DFT results

Formula & Space group & Case & Method & Remark & Result & observed \\
\hline
Cd2STe & P4/mmm & - & DFT-PBEsol & - & D_calc 6.750 g/cm^3; mean nearest-neighbour (NN) spacing 2.868 angstrom; length of lattice vector a 4.056 angstrom; length of lattice vector c 5.751 angstrom; mean bond length between the Cd site and its 6 nearest neighbours 2.870 angstrom & - \\
Hf3ZrO8 & R-3m & at 15 GPa & DFT (LDA) & - & theoretical band gap 3.55 eV & - \\
BeAg2VSe4 & I-4, no. 82 & - & DFT-PBEsol & - & net magnetization 0.12 μ_B/atom & - \\
Pb5SnS5Se & Pm & -2% uniaxial strain along [100] & DFT-r2SCAN & - & E(ε) − E(0) 1.435 meV per atom; uniaxial stress (tension positive) -0.875 GPa & - \\
hexagonal Cr2N & - & - & DFT-r2SCAN & - & length of lattice vector a 4.763 angstrom; length of lattice vector c 4.383 angstrom; D_calc 6.827 g/cm^3; mean nearest-neighbour (NN) spacing 1.914 angstrom; d_min(Cr–first shell) 1.908 angstrom; first-shell Cr bond distance (max.) 1.936 angstrom & a = 4.759 Å (hexagonal), density = 6.51 g/cm³ (X-ray density) \\
TiPdGeSi & Pmn21, no. 31 & - & MACE-MPA-0 (machine-learned potential) & doubtful: it relaxed to a cell whose proportions differ from the given one's by over 8% & cell volume per atom 14.9 Å3/atom & - \\
Ti2Co3Ni2Al3 & P4mm, no. 99 & at p = 4 GPa & DFT-PBEsol & - & density of states within about 0.2 eV of the Fermi energy 0.773 states/eV per atom & - \\
C24H15BiF6O8S8 & P-1 & - & DFT (LDA) & - & formation energy -0.52 eV atom⁻¹ & - \\
Mn2Pd4InSb & R-3m, no. 166 & - & DFT-HSE06 & - & density of states within about 0.2 eV of the Fermi energy 0.304 states/eV per atom; spin polarization near E_F -11.07 %; maximum local spin moment 4.497 Bohr magnetons & - \\
BaSrRhH5 & Imm2, no. 44 & ε_[100] = -1.2%, uniaxial & DFT-r2SCAN & - & E(ε) − E(0) 0.439 meV per atom; uniaxial stress (tension positive) -0.641 GPa & - \\
Ba3SrGe2O8 & Amm2 & +4.5% shear strain between [100] and [010] & DFT-HSE06 & - & mean nearest-neighbour (NN) spacing 2.124 angstrom; d_min(O–first shell) 1.856 angstrom; first-shell O bond distance (max.) 2.023 angstrom & - \\
ordered Mg0.5Zn0.5Se & P3m1, no. 156 & - & PET-MAD-S 1.6 (machine-learned potential) & - & cell volume per atom 24.5 Å3/atom & - \\
C4H9NO4Se & Pc, no. 7 & - & PET-MAD-S 1.6+D3(BJ) (machine-learned potential) & - & cell volume per atom 9.6 Å3/atom & - \\
BaSrHgP2 & Cmc21 & - & DFT-PBEsol & - & theoretical E_g (direct) 0.400 eV & - \\
Ni4InSn2Sb & Pmm2 & - & DFT-PBEsol & - & formation energy -0.19 eV atom⁻¹ & - \\
Ag3Sn & Imm2, no. 44 & - & SCAN & - & density of states within about 0.2 eV of the Fermi energy 0.271 states/eV per atom; mean magnitude of the group velocity on the Fermi surface 10.44 10⁵ m/s & - \\